Compound & Space group & System & Functional & Result & lab value \\
\hline
rock-salt zirconium(III) nitride & Fm-3m & - & GGA-PBEsol & lattice constant a 4.552 Å; density 7.410 g/cm³; mean distance to the nearest neighbour 2.276 Å; mean distance from N to its 6 nearest neighbours 2.276 Å & a = 4.567 Å (NaCl type), density 7.32 g/cm³ (fcc) \\
Hf6C5 & C2/m & - & r2SCAN meta-GGA & density of states within about 0.4 eV of the Fermi level 0.217 states/eV per atom & - \\
Bi2InSbTe6 & Cm & atomically thin sheet, 2L & r2SCAN+D3(BJ) & mean distance to the nearest neighbour 2.998 Å; height between the outermost atoms 17.82 Å; mean spacing of the layers 10.39 Å & - \\
Al3In2Sb5(11-20) & R3m & 4.5 Å thin film & GGA-PBEsol & computed band gap 1.3 eV & - \\